DFT results

Y4Rh4Si7 (Cmme, #67)
functional: r2SCAN
net moment: 0.0 μB per atom